We ran HSE06 on r²SCAN geometries on β-Ga2O3 (C2/m) with Re on 4.17% of the Ga sites (1.6×10²¹ cm⁻³) (periodic array of neutral dopants, site beside 6 O, at the undoped r2SCAN lattice, site symmetry m, no spin-orbit coupling) (remark: not checked against measurements) and found that its average minority-spin Re d-level energy in the conduction band above the valence-band edge is 6.47 eV, its bottom of the minority-spin Re d level in the conduction band above the valence band edge is 6.17 eV, its upper edge of the minority-spin Re d resonance in the conduction band relative to the VBM is 6.75 eV, its occupancy of the minority-spin Re d level in the conduction band is 0.0 % and its percentage of the minority-spin Re d level in the conduction band residing on the Re atom is 66 %.